Simulation summary

Hg2SnBr2 (space group R-3m) / HSE06 hybrid DFT / calculated band gap 1.36 eV
PuK2Cl6 (space group No. 2) / HSE06 hybrid DFT / calculated band gap 2.92 eV